[r2SCAN+U+rVV10] monoclinic MnBaCl6 in C2/c, monoclinic: saturation magnetic polarisation J_s = 0.17 T